We ran r2SCAN+rVV10 on the 8-formula-unit perovskite BaZrO3 cell containing 1 Ga in place of Zr and 1 H on interstitial sites (lowest arrangement found, stress-free, space group Pm) (remark: not checked against measurements; its symmetry isn't settled) and found that its O-projected weight of the valence band edge is 0.99, its proportion of the conduction band edge derived from zirconium states is 0.89, its proportion of the conduction band edge derived from barium states is 0.06 and its proportion of the conduction band edge derived from oxygen states is 0.05. We ran r2SCAN+rVV10 on perovskite-type CaTiO3 in which zinc replaces 1 of the calcium atoms in 8 formula units (stress-free, space group Pm) (remark: not checked against measurements) and found that its O-projected weight of the valence band edge is 0.95 and its proportion of the conduction band edge derived from titanium states is 0.95.